Relaxed structures from a DFT study of a Ga vacancy near the interface of HfO2 on GaN(0001)

They can include metastable forms and reference structures, such as a clean host or a free molecule. Learned potentials proposed many of the starting structures, and made any amorphous part.

A periodic cell (Ga74H4Hf36N75O73, charge +2, net moment 1 μB), relaxed in r2SCAN:
262
Lattice="11.4785 0 0 -0.4415 11.47 0 0.3635 -0.1144 23.3649" pbc="T T T"
N 8.882 2.588 0.039
N 6.697 0.42 0.085
N 0.548 1.623 0.129
N 5.747 3.419 0.061
N 2.536 4.002 0.099
N 10.9 4.724 0.101
N 4.838 6.407 0.144
N 10.233 7.862 0.082
N 0.974 10.268 0.111
N 1.809 7.037 0.209
N 6.986 8.637 0.231
N 4.137 9.354 0.205
N 3.627 1.006 0.32
N 7.966 5.654 0.293
N 9.302 10.928 0.315
Ga 4.335 4.588 0.739
Ga 0.516 8.452 0.708
Ga 8.808 9.072 0.721
Ga 8.454 0.841 0.804
Ga 5.363 1.649 0.837
Ga 10.663 2.915 0.778
Ga 7.52 3.798 0.776
Ga 1.189 5.246 0.784
Ga 9.791 6.109 0.836
Ga 2.773 10.616 0.751
Ga 2.208 2.227 0.893
Ga 3.526 7.631 0.937
Ga 5.817 10.089 0.857
Ga 6.596 6.862 0.982
Ga -0.366 11.414 0.951
N 4.381 4.582 2.747
N 1.28 5.274 2.727
N 0.452 8.408 2.692
N 8.837 9.13 2.732
N 2.698 10.68 2.743
N 8.422 0.751 2.763
N 5.337 1.547 2.78
N 2.224 2.262 2.831
N 10.619 2.996 2.773
N 7.523 3.815 2.754
N 9.727 6.095 2.802
N 5.779 9.972 2.811
N 6.599 6.857 2.887
N 3.516 7.627 2.852
N 11.06 11.421 2.854
Ga 1.699 7.062 3.31
Ga 6.66 0.276 3.435
Ga 3.572 0.989 3.405
Ga 8.845 2.53 3.408
Ga 5.744 3.337 3.398
Ga 2.627 4.064 3.433
Ga 11.031 4.783 3.439
Ga 7.96 5.582 3.446
Ga 10.177 7.894 3.385
Ga 7.088 8.668 3.435
Ga 4.007 9.43 3.409
Ga 0.945 10.154 3.397
Ga 9.274 10.907 3.41
Ga 0.453 1.744 3.452
Ga 4.821 6.337 3.463
N 1.652 7.012 5.223
N 6.641 0.224 5.386
N 3.566 0.99 5.362
N 0.448 1.731 5.4
N 8.821 2.507 5.374
N 5.737 3.32 5.359
N 2.619 4.069 5.412
N 11.024 4.788 5.424
N 7.919 5.594 5.404
N 4.784 6.381 5.446
N 10.17 7.878 5.377
N 7.081 8.641 5.404
N 3.979 9.382 5.383
N 0.929 10.153 5.354
N 9.285 10.905 5.375
Ga 3.345 7.619 5.844
Ga 0.476 8.357 5.933
Ga 8.413 0.71 6.017
Ga 5.331 1.52 5.991
Ga 2.222 2.252 5.987
Ga 10.588 2.991 6.019
Ga 7.506 3.792 6.014
Ga 4.397 4.566 6.014
Ga 9.703 6.094 5.991
Ga 6.58 6.876 6.047
Ga 8.854 9.134 6.037
Ga 5.745 9.905 6.023
Ga 2.687 10.681 6.01
Ga 11.062 11.401 5.997
Ga 1.294 5.327 6.149
N 2.358 7.75 7.665
N 1.062 8.307 7.836
N 5.379 1.518 7.94
N 2.247 2.203 7.936
N 8.447 0.657 7.977
N 10.576 2.922 7.98
N 7.521 3.777 7.977
N 4.415 4.581 7.957
N 9.683 6.069 7.956
N 6.551 6.875 8.018
N 8.932 9.093 8.016
N 5.781 9.898 7.98
N 2.769 10.695 7.96
N 11.111 11.344 7.963
N 1.262 5.18 8.197
Ga 3.621 1.001 8.548
Ga 6.673 0.216 8.612
Ga 0.493 1.688 8.585
Ga 8.814 2.446 8.599
Ga 5.737 3.303 8.604
Ga 2.701 3.963 8.563
Ga 10.92 4.723 8.562
Ga 7.895 5.575 8.598
Ga 1.035 10.146 8.586
Ga 4.756 6.341 8.684
N 3.261 7.699 8.689
Ga 10.114 7.748 8.732
Ga 7.099 8.651 8.656
Ga 9.355 10.889 8.672
Ga 4.058 9.502 8.75
Ga 1.319 5.407 10.347
N 3.62 1.016 10.461
N 5.715 3.308 10.546
N 7.917 5.582 10.546
N 0.946 10.158 10.525
N 6.69 0.227 10.558
N 0.521 1.75 10.552
N 8.843 2.473 10.568
N 2.703 4.096 10.57
N 10.963 4.853 10.588
N 4.824 6.336 10.63
N 7.105 8.699 10.601
N 9.369 10.919 10.644
N 10.182 7.824 10.665
N 4.054 9.479 10.686
Ga 2.324 2.277 11.1
Ga 10.637 3.021 11.068
Ga 7.489 3.766 11.072
Ga 6.617 6.908 11.11
Ga 3.555 7.68 11.149
Ga 2.7 10.755 11.148
Ga 8.43 0.671 11.221
Ga 5.365 1.511 11.174
Ga 0.393 8.491 11.236
Ga 11.574 -0.02 11.288
O 1.677 7.005 11.311
Ga 5.797 9.989 11.348
Ga 4.438 4.554 11.365
Ga 9.614 6.057 11.371
Ga 8.847 9.16 11.378
O 2.53 2.041 12.923
O 10.572 2.808 12.92
O 7.494 3.645 12.934
O 6.475 6.958 12.94
H 8.898 9.172 12.927
O 2.633 10.886 12.95
O 5.406 1.335 12.975
O 0.396 0.09 13.143
O 3.504 7.758 13.081
O 0.589 8.722 13.073
O 8.337 0.602 13.155
O 4.66 4.456 13.22
O 9.039 6.097 13.17
O 5.744 9.991 13.203
Hf 1.647 7.146 13.821
Hf 0.765 2.046 13.941
Hf 8.829 2.459 13.938
Hf 3.947 0.896 14.132
Hf 6.863 5.289 14.071
Hf 5.238 8.121 14.19
Hf 1.233 10.272 14.357
O 0.099 5.983 14.475
O 1.599 3.707 14.656
Hf 6.993 11.036 14.741
O 5.227 6.254 14.882
O 6.964 8.942 14.977
O 8.89 4.157 15.06
Hf 9.644 6.178 15.075
Hf 4.057 4.519 15.179
O 1.797 1.004 15.31
O 10.454 1.848 15.348
O 2.627 6.03 15.267
O 3.015 10.642 15.314
O 1.555 8.326 15.395
O 5.671 0.36 15.553
O 7.841 1.709 15.622
O 4.118 2.407 15.624
O 6.073 4.09 15.699
O 7.689 6.382 15.736
O -0.085 10.167 15.846
O 8.651 10.648 15.943
Hf 0.881 4.827 16.14
O 4.315 8.469 16.084
O 9.833 7.884 16.298
Hf 10.77 0.185 16.659
Hf 6.09 2.159 16.748
Hf 7.879 8.689 16.701
O 10.254 5.133 16.791
Hf 9.436 3.122 16.914
Hf 4.27 10.411 16.864
O 2.656 4.168 16.991
Hf 2.991 7.193 16.962
Hf 2.518 2.016 17.109
O 4.576 5.648 17.141
O 6.343 10.127 17.099
Hf 0.102 8.618 17.216
O 0.218 3.288 17.255
O 0.883 6.548 17.305
Hf 6.675 5.467 17.414
O 7.575 3.515 17.586
O 3.593 0.442 17.842
O 0.947 0.953 17.787
O 2.115 8.916 17.866
O 9.85 1.449 18.034
O 6.736 7.485 17.975
O 4.456 2.743 18.215
O 10.622 10.183 18.183
O 6.207 0.858 18.336
O 8.544 5.985 18.623
Hf 10.491 5.773 18.748
O 8.239 9.447 18.685
Hf 3.759 4.627 18.788
O 4.515 9.811 18.854
O 3.109 6.658 18.959
Hf 11.573 2.258 19.136
O 10.886 7.714 19.1
Hf 6.47 10.508 19.148
O 5.819 4.887 19.229
O 2.05 3.127 19.27
O 10.191 3.827 19.355
Hf 4.431 1.038 19.691
Hf 2.935 8.879 19.728
Hf 7.824 7.548 19.793
Hf 9.718 10.432 19.941
O 11.447 0.563 20.323
O 8.443 0.125 20.41
O 6.483 8.937 20.527
O 2.498 10.662 20.466
O 5.631 2.44 20.721
O 5.834 0.003 20.763
O 3.881 4.651 20.945
O 10.038 5.935 20.926
O 1.508 7.928 20.941
O 9.139 8.628 20.914
O 1.309 5.239 20.969
O 2.901 1.548 21.138
Hf 6.131 4.362 21.149
O 4.096 7.83 21.05
O 11.601 2.885 21.2
O 7.981 3.456 21.182
O 6.869 6.413 21.22
O 11.221 9.832 21.231
Hf 10.966 7.791 21.288
Hf 2.076 3.393 21.443
Hf 7.203 1.303 21.501
Hf 9.989 3.989 21.544
Hf 1.482 -0.081 21.589
Hf 2.72 6.433 21.575
Hf 5.77 8.031 22.131
H 3.962 0.999 22.669
H 8.213 5.771 22.666
H 9.743 10.84 22.666

A periodic cell (Ga74H4Hf36N75O73, charge +2, net moment 1 μB), relaxed in r2SCAN:
262
Lattice="11.4785 0 0 -0.4415 11.47 0 0.3635 -0.1144 23.3649" pbc="T T T"
N 8.896 2.602 0.046
N 6.706 0.428 0.086
N 0.558 1.63 0.139
N 5.753 3.427 0.063
N 2.539 4.016 0.12
N 10.923 4.735 0.126
N 10.249 7.87 0.101
N 0.979 10.268 0.128
N 4.845 6.415 0.156
N 1.821 7.045 0.228
N 6.998 8.643 0.232
N 4.144 9.358 0.216
N 3.633 1.011 0.327
N 7.981 5.659 0.295
N 9.314 10.935 0.325
Ga 4.343 4.595 0.748
Ga 0.531 8.451 0.741
Ga 8.82 9.079 0.733
Ga 8.466 0.851 0.803
Ga 5.371 1.656 0.839
Ga 10.677 2.927 0.791
Ga 7.527 3.806 0.78
Ga 1.205 5.266 0.826
Ga 2.778 10.62 0.766
Ga 2.217 2.235 0.904
Ga 9.805 6.115 0.851
Ga 5.829 10.095 0.86
Ga 6.611 6.868 0.984
Ga 3.533 7.637 0.959
Ga -0.353 11.42 0.966
N 0.483 8.4 2.737
N 8.859 9.134 2.742
N 8.435 0.762 2.763
N 5.345 1.554 2.782
N 2.233 2.271 2.839
N 10.633 3.009 2.785
N 7.534 3.823 2.758
N 4.394 4.588 2.752
N 1.303 5.307 2.779
N 9.743 6.104 2.815
N 5.796 9.979 2.813
N 2.705 10.684 2.758
N 6.62 6.864 2.885
N 3.535 7.634 2.872
N 11.073 11.425 2.87
Ga 6.672 0.286 3.432
Ga 3.58 0.996 3.409
Ga 8.857 2.539 3.413
Ga 5.755 3.343 3.401
Ga 2.642 4.071 3.447
Ga 1.745 7.083 3.409
Ga 10.199 7.9 3.411
Ga 7.106 8.674 3.436
Ga 4.023 9.437 3.423
Ga 0.953 10.154 3.424
Ga 9.282 10.915 3.417
Ga 0.463 1.753 3.462
Ga 11.046 4.796 3.457
Ga 7.977 5.589 3.451
Ga 4.843 6.343 3.468
N 6.649 0.239 5.381
N 3.566 0.998 5.365
N 0.449 1.741 5.407
N 8.829 2.518 5.378
N 5.746 3.32 5.361
N 2.63 4.07 5.421
N 11.045 4.804 5.438
N 7.945 5.596 5.409
N 4.832 6.369 5.428
N 1.75 7.046 5.369
N 10.209 7.885 5.401
N 7.102 8.647 5.404
N 4 9.405 5.382
N 0.927 10.15 5.388
N 9.287 10.914 5.379
Ga 8.415 0.721 6.02
Ga 5.332 1.524 5.99
Ga 2.223 2.257 5.994
Ga 10.592 3.006 6.026
Ga 7.512 3.799 6.017
Ga 4.408 4.57 6.009
Ga 9.72 6.104 6.012
Ga 6.605 6.875 6.036
Ga 3.467 7.639 5.975
Ga 0.516 8.358 6.005
Ga 8.874 9.139 6.048
Ga 5.765 9.92 6.008
Ga 2.687 10.689 6.004
Ga 11.056 11.415 6.003
Ga 1.313 5.322 6.177
N 5.348 1.515 7.939
N 2.223 2.2 7.943
N 8.41 0.664 7.98
N 10.546 2.939 7.988
N 7.502 3.789 7.981
N 4.392 4.573 7.954
N 9.674 6.101 7.973
N 6.508 6.881 8.01
N 3.222 7.714 7.97
N 0.77 8.308 8.002
N 8.93 9.094 8.022
N 5.751 9.889 7.966
N 2.693 10.689 7.955
N 11.058 11.39 7.967
N 1.24 5.156 8.197
Ga 3.592 0.989 8.545
Ga 6.635 0.206 8.603
Ga 0.46 1.714 8.592
Ga 8.786 2.451 8.602
Ga 5.719 3.303 8.6
Ga 2.682 3.953 8.569
Ga 10.888 4.738 8.571
Ga 7.886 5.598 8.594
Ga 4.696 6.351 8.632
N 1.93 7.699 8.645
Ga 7.098 8.651 8.633
Ga 3.99 9.443 8.628
Ga 0.949 10.201 8.608
Ga 10.244 7.799 8.697
Ga 9.315 10.895 8.672
Ga 1.292 5.407 10.373
N 3.592 0.994 10.459
N 5.683 3.303 10.545
N 7.874 5.583 10.543
N 0.899 10.16 10.543
N 6.641 0.204 10.55
N 0.487 1.749 10.56
N 8.808 2.467 10.573
N 2.667 4.08 10.571
N 10.931 4.858 10.596
N 4.728 6.348 10.584
N 7.07 8.687 10.577
N 3.965 9.39 10.581
N 9.331 10.918 10.646
N 10.171 7.825 10.664
Ga 2.293 2.258 11.101
Ga 10.604 3.023 11.072
Ga 7.458 3.765 11.07
Ga 6.561 6.904 11.073
Ga 2.666 10.726 11.126
Ga 8.385 0.659 11.216
Ga 5.333 1.501 11.17
Ga 11.532 -0.02 11.302
Ga 3.53 7.662 11.273
Ga 0.368 8.484 11.264
Ga 5.736 9.948 11.294
Ga 4.396 4.542 11.352
Ga 9.576 6.076 11.363
O 1.657 6.963 11.424
Ga 8.819 9.146 11.36
O 2.513 2.03 12.923
O 10.553 2.808 12.925
O 7.467 3.646 12.935
O 6.41 6.944 12.905
H 8.846 9.164 12.911
O 2.628 10.862 12.934
O 5.393 1.333 12.972
O 8.313 0.606 13.149
O 3.479 7.784 13.141
O 0.562 8.724 13.098
O 0.376 0.088 13.154
O 4.614 4.467 13.206
O 8.996 6.102 13.175
O 5.698 9.955 13.155
Hf 1.606 7.134 13.842
Hf 0.746 2.042 13.945
Hf 8.808 2.466 13.935
Hf 3.931 0.884 14.122
Hf 6.847 5.298 14.061
Hf 5.234 8.127 14.206
Hf 1.22 10.272 14.365
O 0.071 5.972 14.484
O 1.578 3.701 14.664
Hf 6.985 11.045 14.729
O 5.211 6.251 14.881
O 6.954 8.959 14.967
O 8.873 4.157 15.061
Hf 9.617 6.182 15.082
Hf 4.04 4.517 15.176
O 1.792 0.996 15.306
O 2.606 6.026 15.275
O 3.008 10.634 15.312
O 10.44 1.852 15.355
O 1.527 8.322 15.418
O 5.662 0.347 15.547
O 7.824 1.704 15.614
O 4.109 2.399 15.618
O 6.059 4.088 15.687
O 7.665 6.39 15.732
O -0.101 10.171 15.851
O 8.63 10.66 15.941
O 4.305 8.465 16.097
Hf 0.861 4.822 16.15
O 9.814 7.889 16.302
Hf 10.753 0.187 16.667
Hf 6.077 2.156 16.744
Hf 7.861 8.694 16.706
O 10.227 5.14 16.797
Hf 9.424 3.123 16.915
Hf 4.261 10.408 16.87
O 2.639 4.157 16.994
Hf 2.974 7.191 16.97
Hf 2.516 2.008 17.106
O 4.561 5.639 17.142
O 6.33 10.116 17.11
Hf 0.089 8.618 17.222
O 0.185 3.302 17.274
O 0.866 6.539 17.317
Hf 6.657 5.464 17.417
O 7.556 3.512 17.581
O 3.581 0.435 17.846
O 0.933 0.966 17.782
O 2.101 8.911 17.88
O 9.837 1.453 18.04
O 6.73 7.481 17.978
O 4.443 2.738 18.215
O 10.614 10.187 18.188
O 6.193 0.851 18.33
O 8.532 5.978 18.636
O 8.234 9.445 18.688
Hf 3.743 4.622 18.797
Hf 10.48 5.771 18.759
O 4.504 9.81 18.861
O 3.101 6.654 18.962
Hf 11.566 2.264 19.147
O 10.876 7.713 19.107
O 5.806 4.884 19.23
Hf 6.461 10.504 19.155
O 2.037 3.135 19.283
O 10.182 3.829 19.38
Hf 4.424 1.035 19.697
Hf 2.929 8.873 19.739
Hf 7.821 7.546 19.8
Hf 9.714 10.431 19.949
O 11.447 0.562 20.327
O 8.439 0.123 20.411
O 6.477 8.934 20.531
O 2.496 10.66 20.476
O 5.626 2.439 20.721
O 5.83 0.003 20.766
O 10.035 5.938 20.941
O 9.136 8.628 20.923
O 3.879 4.648 20.955
O 1.311 5.239 20.988
O 1.505 7.922 20.955
O 2.896 1.551 21.142
O 4.094 7.825 21.059
O 11.594 2.883 21.215
O 7.977 3.451 21.188
Hf 6.127 4.362 21.152
O 6.865 6.41 21.225
O 11.22 9.833 21.24
Hf 10.964 7.792 21.304
Hf 7.201 1.304 21.5
Hf 2.067 3.394 21.466
Hf 1.481 -0.082 21.599
Hf 9.983 3.989 21.56
Hf 2.722 6.43 21.597
Hf 5.768 8.033 22.143
H 3.964 0.999 22.676
H 8.23 5.778 22.669
H 9.761 10.842 22.676

A periodic cell (Ga74H4Hf36N75O73, charge +1), relaxed in r2SCAN:
262
Lattice="11.4785 0 0 -0.4415 11.47 0 0.3635 -0.1144 23.3649" pbc="T T T"
N 8.904 2.59 0.028
N 6.719 0.42 0.083
N 0.571 1.612 0.12
N 5.768 3.409 0.052
N 2.55 4.008 0.124
N 10.945 4.731 0.124
N 4.862 6.405 0.141
N 10.266 7.87 0.096
N 0.99 10.257 0.131
N 1.838 7.041 0.216
N 7.01 8.637 0.223
N 4.156 9.347 0.215
N 3.645 0.993 0.317
N 7.996 5.648 0.274
N 9.326 10.93 0.319
Ga 4.36 4.583 0.735
Ga 0.549 8.439 0.749
Ga 8.832 9.074 0.726
Ga 8.477 0.843 0.799
Ga 5.38 1.642 0.835
Ga 10.688 2.918 0.769
Ga 7.541 3.796 0.769
Ga 1.227 5.271 0.833
Ga 9.819 6.113 0.833
Ga 2.788 10.604 0.768
Ga 2.231 2.221 0.889
Ga 5.838 10.087 0.856
Ga 6.627 6.859 0.969
Ga 3.547 7.623 0.955
Ga -0.341 11.406 0.965
N 7.55 3.812 2.743
N 4.419 4.577 2.728
N 8.869 9.131 2.731
N 8.444 0.757 2.755
N 5.352 1.54 2.775
N 2.246 2.253 2.819
N 10.647 3 2.758
N 1.328 5.319 2.793
N 9.752 6.101 2.788
N 0.501 8.383 2.752
N 5.803 9.969 2.807
N 2.714 10.663 2.762
N 6.639 6.853 2.868
N 3.553 7.619 2.868
N -0.394 11.419 2.867
Ga 6.682 0.275 3.428
Ga 3.588 0.977 3.409
Ga 8.875 2.533 3.407
Ga 5.771 3.329 3.391
Ga 2.668 4.053 3.421
Ga 11.054 4.793 3.43
Ga 7.995 5.578 3.439
Ga 10.204 7.89 3.403
Ga 7.114 8.664 3.424
Ga 4.035 9.415 3.43
Ga 0.958 10.144 3.432
Ga 9.29 10.911 3.41
Ga 0.475 1.753 3.454
Ga 4.864 6.33 3.456
Ga 1.779 7.092 3.468
N 5.764 3.298 5.346
N 6.659 0.23 5.372
N 3.571 0.961 5.362
N 0.458 1.752 5.394
N 8.849 2.515 5.368
N 2.672 4.04 5.368
N 11.048 4.809 5.385
N 7.97 5.579 5.391
N 4.878 6.343 5.405
N 10.193 7.881 5.382
N 7.1 8.639 5.383
N 4.015 9.38 5.388
N 0.915 10.144 5.395
N 9.287 10.917 5.366
N 1.805 7.087 5.469
Ga 8.42 0.727 6.017
Ga 5.335 1.507 5.982
Ga 2.241 2.244 5.99
Ga 10.608 3.028 6.03
Ga 7.525 3.787 6.009
Ga 4.431 4.553 5.997
Ga 9.739 6.096 6.012
Ga 6.647 6.859 6.028
Ga 0.474 8.364 6.031
Ga 8.86 9.145 6.031
Ga 5.774 9.915 6.012
Ga 2.687 10.648 6.005
Ga 11.051 11.431 5.992
Ga 1.339 5.282 6.122
Ga 3.577 7.612 6.093
N 11.464 -0.031 7.947
N 5.335 1.497 7.926
N 2.256 2.139 7.931
N 4.42 4.596 7.936
N 8.39 0.682 7.973
N 10.541 2.974 7.99
N 7.498 3.775 7.968
N 1.261 5.01 7.995
N 9.696 6.102 7.977
N 6.61 6.863 7.992
N 8.832 9.154 7.995
N 5.724 9.893 7.961
N 2.685 10.544 7.957
N 0.377 8.416 8.056
Ga 3.602 0.898 8.53
Ga 2.697 3.946 8.536
Ga 6.619 0.194 8.597
Ga 0.462 1.753 8.575
Ga 8.794 2.462 8.595
Ga 5.712 3.295 8.589
Ga 10.978 4.781 8.578
Ga 7.923 5.564 8.59
Ga 4.77 6.416 8.572
N 1.307 7.513 8.564
Ga 7.055 8.663 8.625
Ga 3.993 9.199 8.571
Ga 0.893 10.271 8.613
Ga 10.022 7.847 8.732
Ga 9.289 10.924 8.668
N 1.309 7.322 9.811
N 3.602 0.93 10.441
N 6.629 0.18 10.542
N 0.481 1.769 10.548
N 5.694 3.27 10.532
N 2.707 4.007 10.505
N 7.893 5.561 10.542
N 0.855 10.241 10.525
N 8.822 2.477 10.567
N 10.992 4.897 10.611
Ga 1.391 5.402 10.59
N 4.776 6.316 10.564
N 7.027 8.684 10.569
N 3.912 9.276 10.567
N 9.309 10.93 10.64
N 10.019 7.869 10.694
Ga 2.31 2.213 11.058
Ga 10.619 3.055 11.059
Ga 7.456 3.753 11.061
Ga 6.58 6.887 11.062
Ga 0.297 8.511 11.094
Ga 2.655 10.662 11.096
Ga 8.369 0.671 11.197
Ga 5.326 1.475 11.158
Ga 11.504 0.016 11.303
Ga 4.403 4.516 11.327
Ga 5.687 9.92 11.276
Ga 9.578 6.085 11.366
Ga 3.575 7.55 11.406
Ga 8.741 9.181 11.395
O 2.105 6.359 12.009
O 2.528 2.041 12.896
O 10.581 2.824 12.916
O 7.482 3.647 12.927
O 6.41 6.953 12.902
O 0.652 8.645 12.944
H 8.743 9.269 12.945
O 2.623 10.878 12.905
O 5.399 1.323 12.964
O 8.325 0.636 13.128
O 5.731 9.974 13.143
O 0.378 0.078 13.155
O 4.677 4.458 13.197
O 8.99 6.107 13.177
O 3.505 8.002 13.243
Hf 1.625 7.071 13.837
Hf 0.778 2.036 13.925
Hf 8.835 2.485 13.918
Hf 6.827 5.293 14.041
Hf 3.931 0.869 14.109
Hf 5.254 8.138 14.226
Hf 1.251 10.197 14.308
O 0.056 5.978 14.524
O 1.587 3.702 14.672
Hf 6.989 11.062 14.678
O 5.189 6.25 14.869
O 6.964 8.996 14.977
O 8.878 4.166 15.056
Hf 9.599 6.195 15.081
Hf 4.044 4.515 15.162
O 1.852 1.017 15.283
O 10.459 1.868 15.347
O 2.611 6.021 15.313
O 3.024 10.61 15.288
O 1.493 8.345 15.438
O 5.679 0.335 15.544
O 7.83 1.723 15.595
O 4.145 2.398 15.606
O 6.061 4.1 15.693
O 7.644 6.401 15.724
O -0.088 10.213 15.802
O 8.624 10.687 15.936
O 4.321 8.456 16.141
Hf 0.857 4.829 16.153
O 9.81 7.914 16.291
Hf 10.749 0.199 16.646
Hf 6.097 2.159 16.729
Hf 7.864 8.722 16.712
O 10.205 5.164 16.798
Hf 9.427 3.137 16.901
Hf 4.272 10.405 16.865
O 2.641 4.137 16.994
Hf 2.975 7.194 16.99
Hf 2.545 1.995 17.073
O 4.561 5.64 17.148
O 6.33 10.11 17.145
Hf 0.102 8.642 17.174
O 0.149 3.342 17.291
O 0.86 6.537 17.338
Hf 6.663 5.474 17.416
O 7.562 3.521 17.578
O 3.59 0.427 17.836
O 0.94 1.005 17.751
O 2.103 8.916 17.898
O 9.844 1.469 18.034
O 6.749 7.489 17.986
O 4.438 2.727 18.22
O 10.633 10.207 18.161
O 6.209 0.866 18.331
O 8.54 5.979 18.639
Hf 10.498 5.787 18.748
O 8.255 9.462 18.691
Hf 3.742 4.612 18.791
O 4.505 9.849 18.879
O 3.1 6.648 18.98
Hf 11.575 2.287 19.138
O 10.859 7.734 19.102
O 5.807 4.88 19.229
Hf 6.476 10.517 19.167
O 2.024 3.183 19.3
O 10.194 3.853 19.404
Hf 4.441 1.031 19.689
Hf 2.934 8.901 19.746
Hf 7.856 7.554 19.798
Hf 9.737 10.446 19.932
O 11.475 0.573 20.304
O 8.462 0.141 20.414
O 6.494 8.937 20.526
O 2.513 10.683 20.492
O 5.64 2.445 20.716
O 5.851 0.016 20.775
O 10.027 5.966 20.943
O 1.511 7.941 20.949
O 9.148 8.66 20.933
O 3.876 4.658 20.955
O 1.293 5.257 21.006
O 2.904 1.573 21.129
Hf 6.131 4.369 21.144
O 4.102 7.844 21.055
O 11.594 2.88 21.22
O 7.986 3.468 21.183
O 6.879 6.417 21.212
O 11.235 9.853 21.234
Hf 10.972 7.809 21.296
Hf 7.22 1.322 21.506
Hf 2.062 3.407 21.466
Hf 9.992 4.01 21.549
Hf 1.486 -0.057 21.604
Hf 2.726 6.439 21.574
Hf 5.782 8.031 22.132
H 8.238 5.768 22.649
H 3.985 0.975 22.665
H 9.773 10.834 22.67
